r2SCAN (VASP) run on Al (Fm-3m), interstitial H at the coherent twin boundary on (111) (remark: not checked against measurements) finished: defect–fault interaction energy at the energetically preferred fault site, negative if attractive = -0.021 eV